compound	symmetry	system	method	remark	result	experiment
In3GaTe2Se2	P3m1	-2.4% biaxial strain in the (0001) plane	PBE+D3(BJ)	-	strain normal to the (0001) plane 1.574 %	-
SnSi3	R3m	-	DFT-r2SCAN	-	calculated band gap 0.34 eV	-
Ga2AlAs3	Imm2	+1% biaxial strain in the (001) plane	DFT-PBEsol	-	longest distance from Al to its first shell of neighbours 2.468 Å; strain normal to the (001) plane -0.950 %	-
GeSi4	C2/m	+3% uniaxial strain along [010]	Tersoff (force field)	-	volume 20.8 Å³/atom	-
ScSi3	Pm-3m	on the lattice of ScGa3	DFT-PBE	-	longitudinal speed of sound in a polycrystal 5.423 km/s; transverse speed of sound in a polycrystal 2.889 km/s; elastic Debye temperature 369.7 K	-
ordered NiP0.5As0.5	Amm2	-	DFT-PBEsol	-	volume 13.0 Å³/atom	-
Ni6BSi2	P-62m	-	DFT (LDA)	-	density of states within about 0.2 eV of the Fermi level 0.422 states/eV per atom	-
ScBN2	R3m	-	DFT-PBE	-	static permittivity 36.4	-
CdSnBr4	C2/m	-	rev-vdW-DF2	-	volume 31.7 Å³/atom	-
HgSe	P3221	-	DFT-PBE	-	lattice constant a 4.577 Å; lattice constant c 9.969 Å; density 7.699 g/cm³; mean distance to the nearest neighbour 2.518 Å	HgSe (sphalerite, F-43m): density 8.239 g/cm³ (298 K, X-ray density)
TlLi3Se2	Cmme	-	DFT-PBE	doubtful: it includes the strain energy of another functional's geometry	energy of formation -0.73 eV/atom	-
NbVO4	Cmmm	-	DFT-PBE	-	density 5.158 g/cm³; mean distance to the nearest neighbour 2.000 Å; lattice constant a 6.624 Å; lattice constant b 6.730 Å; lattice constant c 3.002 Å; mean distance from the Nb site to its 6 nearest neighbours 2.011 Å	-